Simulation summary

[r2SCAN meta-GGA] Na4CdTl3 (space group P-4m2): CIELAB lightness L* = 86, CIELAB a* = -3, b* = 1, C* value in CIELAB color space = 3
[r2SCAN meta-GGA] orthorhombic NaBaRh₄P₄ (space group Cmmm): CIELAB lightness L* = 68, CIELAB a* = -1, b* = -2, C* value in CIELAB color space = 3
[r2SCAN meta-GGA] tetragonal MgPdIn (space group I4mm): CIELAB lightness L* = 79, CIELAB a* = 3, b* = -1, C* value in CIELAB color space = 3
[r2SCAN meta-GGA] rhombohedral CaPdAgZn (space group R3m): CIELAB lightness L* = 84, CIELAB a* = -1, b* = 17, C* value in CIELAB color space = 17